crystal; space group; method; formation energy [eV/atom]
Mg4Rh7As6; Im-3m; r2SCAN; -0.7
Sr4Mn3O9; Imm2; r²SCAN+U; -2.6
ordered In0.5Al0.5P; Pmc21; HSEsol; -0.5
LiMgP; Fddd; LAK; -0.9
monoclinic Ba2BiTaO6; -; r²SCANh; -2.8
KH2I2; P-4m2; r2SCAN; -0.7
barium monoferrite (BaFe2S4); -; PBE; -1.0
Au5S2Br; Cmme; r²SCAN+rVV10; 0.0
Ni4O5; C2/m; r2SCAN; -1.1
Ag5Fe3In2S10; Pmm2; r2SCAN; -0.5
Zn2P2Se6; P-31m; r²SCAN+rVV10; -0.4
ordered Cs0.8Rb0.2Au; P4/m; HSEsol; -0.2
NaFe3O5; Cc; PBE; -1.4
IrSeBr; R-3; r²SCAN+rVV10; -0.3
LaPtIn4; Cmcm; r2SCAN; -0.7
Ni7O8; P4/mmm; PBE+U; -1.0